{"formula": "sapphire (Al2O3)", "case": "Mg–Cu defect pair (Mg_Al–Cu_i), charge -1, spin 1/2, about C3 symmetry, nucleus: Cu with 2 Al at 2.12 to 2.35 Å and 6 O at 2.14 to 2.18 Å, part of the defect, 2.12 Å from the atom with the most spin", "xc": "hybrid DFT (HSE06)", "remark": "transition-metal guests' couplings missed their lab check; this charge is never the stable one", "principal ⁶³Cu hyperfine value (smallest in size) [MHz]": 2169, "principal ⁶³Cu hyperfine value (middle in size) [MHz]": 2169, "principal ⁶³Cu hyperfine value (largest in size) [MHz]": 2407, "core-polarization part of the isotropic ⁶³Cu hyperfine coupling [MHz]": 7.20}
{"formula": "cubic Y2O3", "sg": "No. 206", "case": "Cu replacing Y (CuY), charge 0, spin 1, on the Y site with 6 O at a mean 2.28 Å, about S6 symmetry, nucleus: Cu with 6 O at 2.13 Å, part of the defect and with the most spin", "xc": "hybrid DFT (HSE06)", "remark": "transition-metal guests' couplings missed their lab check; much of the isotropic part may be the PAW potential's error; the orbital term is left out, and may be large", "principal ⁶³Cu hyperfine value (smallest in size) [MHz]": -287, "principal ⁶³Cu hyperfine value (middle in size) [MHz]": -287, "principal ⁶³Cu hyperfine value (largest in size) [MHz]": -357, "core-polarization part of the isotropic ⁶³Cu hyperfine coupling [MHz]": -156}